{"compound": "Ga2AlBN4", "space_group": "P-42m", "system": "+1.5% biaxial strain in the (001) plane", "method": "r2SCAN", "lattice constant a [Å]": 4.317, "lattice constant c [Å]": 4.190, "density [g/cm³]": 4.961, "mean distance to the nearest neighbour [Å]": 1.757, "shortest distance from B to its first shell of neighbours [Å]": 1.655, "longest distance from B to its first shell of neighbours [Å]": 1.655}
{"compound": "ZrV2S4Se2", "space_group": "P-3m1", "system": "-0.75% equibiaxial strain in (0001)", "method": "SCAN+rVV10", "density of states within about 0.2 eV of the Fermi level [states/eV per atom]": 0.301, "spin polarisation near the Fermi level [%]": 85.55, "largest spin moment on one atom [μB]": 1.336, "mean in-plane stress, positive in tension [GPa]": -1.222}
{"compound": "LiBiSSe", "space_group": "R3m", "method": "PBEsol", "remark": "doubtful", "mean electronic relative permittivity": 11.40, "long-wavelength refractive index (mean over directions)": 3.376}
{"compound": "B3N2As", "space_group": "P3m1", "system": "pressure: 2 GPa", "method": "r2SCAN", "density of states within about 0.2 eV of the Fermi level [states/eV per atom]": 0.073, "Drude plasma energy (mean over directions) [eV]": 3.026, "Drude plasma energy (in the basal plane) [eV]": 3.308, "Drude plasma energy (along c) [eV]": 2.363, "resistivity times mean free path, ρλ (mean over directions) [10⁻¹⁶ Ω m²]": 34.56, "resistivity times mean free path, ρλ (in the basal plane) [10⁻¹⁶ Ω m²]": 29.68}
{"compound": "Co4Ga3Ge", "space_group": "P4/mmm", "system": "uniaxial [110] strain of +1%, laterally clamped", "method": "r2SCAN", "remark": "without LO-TO splitting", "highest zone-center phonon [cm⁻¹]": 247}
{"compound": "ScZn2Ge", "space_group": "P4/mmm", "method": "LDA", "volume [Å³ per atom]": 15}
{"compound": "AlB2-type NbB2", "space_group": "P6/mmm", "method": "MS-B86bl", "density of states within about 0.2 eV of the Fermi level [states/eV per atom]": 0.338, "mean Fermi velocity [10⁵ m/s]": 8.399}
{"compound": "HgZnS2", "space_group": "Pmn2_1", "method": "LDA", "formation energy [eV per atom]": -0.6}